First-principles data

RPBE//rev-vdW-DF2 predicts that CCHCHCO* → CCCHCO* + H* on W(110) has an activation barrier from the adsorbed reactant of 1.16 eV.

rev-vdW-DF2 predicts that the reaction Mo(CH2CHCH2)Cp(CO)2* → MoCp(CO)2* + CH2CHCH2* on Mo(321) (remark: this method puts whole depositions too far uphill) has a reaction energy (each species adsorbed separately) of -1.09 eV.

RPBE//r²SCAN+rVV10 predicts that an inhibitor layer of trimethylamine (bound by NMe3 → C3H8N* + ½ H2) on bare Cu(111) surface (1.48 nm² cell) (remark: r2SCAN+rVV10 missed its lab check on layers' densities and losses; the full layer is unfavourable at 200 °C and 100 Pa; this layer may not form) has a saturation coverage (until sites run out or further molecules gain over 0.5 eV less than the first) of 2.7 molecules per nm².

r²SCAN+rVV10 gives SiH2 on clean NiSi(010) (Pnma setting, b the shortest axis) (coverage 0.89 per nm², reacted: split into SiH (on Ni and Si) and H (on Ni), 1 Si-H bond opened) (remark: not checked against measurements; the thin slab distorts; the surface is metastable, as it has a lower form; other products may be lower) a reactive adsorption energy from the gas (negative if exothermic) of -4.55 eV.